First-principles data

crystal  symmetry  theory  D(E) averaged from about 0.2 eV below to about 0.2 eV above E_F [states/eV per atom]
Nb2TaCN2  I4mm  r²SCAN  0.392